Crystal; Method; Remark; Schottky barrier height for electrons [eV]; Schottky barrier height for holes [eV]
NbAu2 on aluminum nitride (000-1); r2SCAN with HSE06 band edges; this method failed its lab check; 2.57; 3.04